DFT results

gaseous Ti(NH2NH)(CH3)2Cp was studied in ωB97X-D3(BJ), where its electric dipole magnitude equals 3.01 D.
The Si$_\text{Al}$-O$_\text{N}$ complex in 2H-aluminium nitride (charge -1, spin 1/2, about Cs symmetry, nucleus: Al with 4 N at 1.86 to 1.89 Å, 3.04 Å from the atom with the most spin, mean of 2 alike) was studied in hybrid DFT (HSE06), where its ²⁷Al C$_Q$ equals 2.19 MHz, its EFG asymmetry parameter η equals 0.44, its local spin population from Voronoi analysis equals 0.005 electrons, its PAW-sphere s spin population of the atom equals 0.003 electrons and its spin-up minus spin-down p occupation in the atom's PAW sphere equals 0.002 electrons.
Within PBEsol on rescaled r²SCAN geometries, C migration by the interstitial mechanism in TiSi2 (Cmcm) (remark: not checked against measurements) is found to have a migration energy E$_m$ along [001] excluding zero-point energy of 1.75 eV and an E$_m$ along [001] (incl. r2SCAN ZPE) of 1.71 eV.
interstitial hydrogen in amorphous indium tin oxide (In:Sn = 9:1) (sample-averaged value) was studied in HSE06 (relaxed in HSE06) (remark: a learned potential made the glass; not checked against measurements; the RPA puts such levels lower in energy; some of its traps are shallow in r2SCAN, and may ionise in a larger cell), where its CTL (+1/-1) depth from the CBM, most stable site at each charge equals -1.11 eV.
An ordered monolayer of the amine C6H7N (R-NH2 → RNH2*, R = phenyl) on bare Rh(111) (4.6 molecules per nm², 2 per cell) was studied in BEEF-vdW on rev-vdW-DF2 geometries (remark: this kind of calculation missed its lab check; such changes were mostly too negative; not every molecule is bonded to the surface), where its Φ$_{coated}$ − Φ$_{uncoated}$ equals -1.76 eV.
Within r²SCAN+rVV10//rev-vdW-DF2, the reaction MoH2(EtCp)2* → MoH2(cyclo[C(CH2CH2)CHCHCHCH])(EtCp)* + H* on Mo(110) (remark: the same calculation in rev-vdW-DF2 missed its lab check; an adsorbate's ring lies on the surface, and has nearly left its metal; it probably has a faster way to split) is found to have a transition-state energy relative to the adsorbed reactant of 0.72 eV.
Within hybrid DFT (HSE06), Te on Si's site next to interstitial H in diamond cubic Si (Fd-3m) (in its lowest form at each charge) is found to have a lowest diagonal component of the elastic dipole tensor in its principal axes, for charge state +1 and a Fermi level at the valence band edge (positive if it swells the crystal) of 8.5 eV, a second-largest principal value of the elastic dipole tensor P$_{ij}$ at q = +1 with the Fermi level at the valence band edge (positive sign for expansion) of 8.5 eV and a most positive principal value of the elastic dipole tensor for charge state +1, Fermi level pinned at the VBM (positive for an expansive defect) of 11.8 eV.
Within optB88-vdW//rev-vdW-DF2, the reaction CF2C(O)O* → CFC(O)O* + F* on Ir(100) (remark: not checked against measurements) is found to have a ΔE of reaction with adsorbates at infinite separation of -0.62 eV.